r²SCAN+rVV10 predicts that TiPdSi2 (space group P4/mmm) (-1% biaxial strain in the (001) plane) has a calculated energy band gap of 0.00 eV.

hybrid DFT (HSE06) gives Ca6HfS8 (space group Fm-3m) (-1.5% uniaxial strain along [111]) a calculated energy band gap of 3.22 eV.

hybrid DFT (HSE06) gives Cu$_{2}$InGaS$_{4}$ (space group I$\bar{4}$2m, tetragonal) (at 1.5 gigapascals) a calculated energy band gap of 1.56 eV.

HSE06+D3 predicts that LiYO$_{2}$ (space group P4/nmm, tetragonal) (constrained to the LiBiO$_{2}$ lattice) has a calculated energy band gap of 3.32 eV.

hybrid DFT (HSE06) gives Ca$_{2}$AlNbO$_{6}$ (space group C2/m, monoclinic) a calculated energy band gap of 4.89 eV.

DFT (PBEsol) predicts that Zr$_{3}$TiCo$_{4}$Ge$_{4}$ (space group Pm, monoclinic) (+2.4% axial strain in the [100] direction) has a calculated energy band gap of 0.00 eV.

r²SCAN+rVV10 predicts that Zr$_{2}$Co$_{3}$Ni (space group R$\bar{3}$m, rhombohedral) has a calculated energy band gap of 0.00 eV.

hybrid DFT (HSE06) predicts that SbB$_{3}$N$_{2}$P$_{2}$ (space group P3m1, trigonal) has a calculated energy band gap of 0.00 eV.